formula & symmetry & method & result \\
\hline
Sc4PdPtCu2 & R-3m & r2SCAN & σ$_{abs}$/V for a small spherical nanoparticle in water at λ = 400–700 nm 29 μm²/μm³; σ$_{abs}$/V for a small spherical nanoparticle in water at λ = 700–1350 nm 7.2 μm²/μm³ \\
AgRh$_2$Y$_4$ & R-3m, rhombohedral & r2SCAN & shortest Y–Rh distance 2.91 Å; shortest Y–Ag distance 3.03 Å \\
CuZnCr4S8 & F-43m & r2SCAN & m(Cu) -0.20 μB; m(Cr) 2.73 μB \\
RbNbO(SO4)2 & Pnma & r2SCAN & effective hole mass parallel to b 13 m_0 \\